PBEsol run on D03 Ti3Nb (remark: doubtful: it includes the strain energy of another functional's geometry) finished: ΔH_mix from the Im-3m end members Nb and Ti = -3.574 meV per atom